Calculated properties

Crystal	Symmetry	System	Theory	Remark	Defect formation energy [eV]
YSc4	I4/mmm	neutral Y vacancy, 25-atom cell, Y-rich	DFT-HSE06	doubtful: it includes the strain energy of another functional's geometry	1.4